Gallium at the boron position (site 1 of 2) in beta-SnB₄O₇ (1 in 16) was studied in MS-B86bl (remark: doubtful: it includes the strain energy of another functional's geometry), where its substitution energy E_sub equals 2.47 eV.

Within r2SCAN+SOC, hafnium at the zirconium position in AlPdZrLi (F4̄3m) (1 in 8) is found to have a substitution energy E_sub of 0.16 eV.

Within PBEsol, In substituting for Zn in BaAuZn2Si (I4mm) (1 in 10) is found to have a substitution energy E_sub of -0.02 eV.

Within r²SCAN, germanium at the arsenic position (5-fold site) in Ni₃Ca₂As₄ (P4mm) (1 in 16) is found to have a substitution energy E_sub of 0.55 eV.